Simulation summary

amorphous In2O3 (a-In2O3), O atom (bonded to 3 In; 2.62 Å from the defect) at an O vacancy (charge +2; the missing O was bonded to 4 In; nearest metals In at 2.2 Å, In at 2.3 Å, In at 2.3 Å, In at 2.7 Å and In at 3.6 Å) / r2SCAN meta-GGA (remark: not checked against measurements; a learned potential made the glass; includes a lasting rearrangement of the glass; without the cell's charged background, about 0.2 eV higher per unit of positive charge; with the core hole its sign may differ) / initial-state O 1s binding-energy shift (relative to its element's mean in the defect-free film) 0.03 eV / initial-state O 1s binding-energy shift (relative to the same atom without the defect) 0.13 eV
amorphous InGaZnO4 (a-InGaZnO4), O atom (bonded to 2 In and 2 Ga; 3.44 Å from the defect) at interstitial H (charge -1; as a hydroxyl; nearest metals In at 2.6 Å, Zn at 2.6 Å, Ga at 2.7 Å, Ga at 2.8 Å and In at 3.0 Å) / r2SCAN meta-GGA (remark: not checked against measurements; a learned potential made the glass; metals trap two of the electrons, and in HSE06 such forms are almost never as stable as charge +1; includes a lasting rearrangement of the glass; without the cell's charged background, about 0.2 eV higher per unit of positive charge; with the core hole its sign may differ) / initial-state O 1s binding-energy shift (relative to its element's mean in the defect-free film) 0.02 eV / initial-state O 1s binding-energy shift (relative to the same atom without the defect) 0.05 eV
amorphous phase of In-Ga-Zn-O with 2:3:1 cation stoichiometry, O atom (bonded to 1 In and 2 Ga; 3.67 Å from the defect) at interstitial H (charge -1; as a hydroxyl; nearest metals Ga at 2.4 Å, In at 2.6 Å, Ga at 2.6 Å, In at 3.0 Å and Zn at 3.1 Å) / r2SCAN meta-GGA (remark: not checked against measurements; a learned potential made the glass; metals trap two of the electrons, and in HSE06 such forms are almost never as stable as charge +1; without the cell's charged background, about 0.2 eV higher per unit of positive charge; with the core hole its sign may differ) / initial-state O 1s binding-energy shift (relative to its element's mean in the defect-free film) 0.02 eV / initial-state O 1s binding-energy shift (relative to the same atom without the defect) -0.55 eV
amorphous phase of In-Ga-Zn-O with 4:2:3 cation stoichiometry, O atom (bonded to 2 In and 2 Ga; to 2 In and 1 Ga without the defect; 3.21 Å from the defect) at an O vacancy (charge 0; the missing O was bonded to 2 In and 1 Ga; nearest metals Ga at 1.6 Å, In at 1.8 Å, In at 1.9 Å, In at 3.1 Å and Ga at 3.3 Å) / r2SCAN meta-GGA (remark: not checked against measurements; a learned potential made the glass; with the core hole its sign may differ) / initial-state O 1s binding-energy shift (relative to its element's mean in the defect-free film) 0.37 eV / initial-state O 1s binding-energy shift (relative to the same atom without the defect) 0.07 eV
amorphous In-Ga-Zn oxide (In:Ga:Zn = 3:1:1), O atom (bonded to 1 In, 1 Ga and 1 Zn; 2.44 Å from the defect) at interstitial H (charge -1; as H on metal; nearest metals Ga at 1.7 Å, In at 1.8 Å, Zn at 2.7 Å, In at 3.2 Å and In at 3.3 Å) / r2SCAN meta-GGA (remark: not checked against measurements; a learned potential made the glass; usually not the lowest form at this charge; without the cell's charged background, about 0.2 eV higher per unit of positive charge; with the core hole its sign may differ) / initial-state O 1s binding-energy shift (relative to its element's mean in the defect-free film) -0.08 eV / initial-state O 1s binding-energy shift (relative to the same atom without the defect) -0.30 eV
amorphous phase of In-Ga-Zn-O with 5:1:6 cation stoichiometry, O atom (neighbours In at 2.07 Å (which has 5 O), In at 2.16 Å (6 O), In at 2.20 Å (6 O)), melt-quench model no. 2, without defects / r2SCAN meta-GGA (remark: not checked against measurements; a learned potential made the glass) / initial-state O 1s binding-energy shift (relative to its element's mean in the defect-free film) -0.23 eV
amorphous In-Ga-Zn oxide (In:Ga:Zn = 2:1:1), O atom (bonded to 2 In, 1 Ga and 1 Zn; 3.27 Å from the defect) at an O vacancy holding two H (charge +2; as one H on metal and a hydroxyl; the missing O was bonded to 1 In, 1 Ga and 1 Zn; nearest metals Ga at 1.8 Å, Zn at 2.1 Å, In at 2.1 Å, Ga at 3.0 Å and Zn at 3.6 Å) / r2SCAN meta-GGA (remark: not checked against measurements; a learned potential made the glass; includes a lasting rearrangement of the glass; without the cell's charged background, about 0.2 eV higher per unit of positive charge; with the core hole its sign may differ) / initial-state O 1s binding-energy shift (relative to its element's mean in the defect-free film) 0.28 eV / initial-state O 1s binding-energy shift (relative to the same atom without the defect) 0.07 eV